Benchmark for α-TeO2

### Static dielectric constant
| source | value | notes |
|---|---|---|
| DFT (PBE) | 24.25 | calculated |
| lab | 23.4 | single crystal, 298 K |
| lab | 23.44 | paratellurite, single crystal, 300 K |

### Cohesive energy
| source | value | notes |
|---|---|---|
| r²SCAN+rVV10 | 3.84 eV/atom | calculated |
| lab | 3.57 eV per atom | heats of formation |
| lab | 241.8 kcal/mol, or 3.495 eV per atom | - |

### Lattice constant c
| source | value | notes |
|---|---|---|
| DFT (PBE) | 7.628 Å | calculated |
| DFT (PBEsol) | 7.446 Å | calculated |
| lab | 7.613 Å | paratellurite, tetragonal |